DFT results

1. RhH(CO)3 + NH3 → RhH2(NH2)(CO)3 (gas phase, oxidative addition): ωB97X-D3(BJ) Hirshfeld charge q_Rh in reactant 1 0.07 e, N–H interatomic distance for the bond undergoing reaction in the second reactant 1.01 angstrom, Mayer bond index for the N-H bond that reacts in the second reactant 1.00, nitrogen partial charge in reactant 2 (Hirshfeld scheme) -0.33 e
2. RhCl3 + HI → RhHCl3I (gas phase, oxidative addition): ωB97X-D3(BJ) (remark: a ground state's spin is unsure) Hirshfeld charge q_Rh in reactant 1 0.47 e
3. the gas-phase oxidative addition Rh(CH2CHCH2)(CO)2 + HCl → RhH(CH2CHCH2)Cl(CO)2: ωB97X-D3(BJ) Hirshfeld charge q_Rh in reactant 1 0.16 e, Cl–H interatomic distance for the bond undergoing reaction in the second reactant 1.28 angstrom, Mayer bond index for the Cl-H bond that reacts in the second reactant 0.99, chlorine partial charge in reactant 2 (Hirshfeld scheme) -0.13 e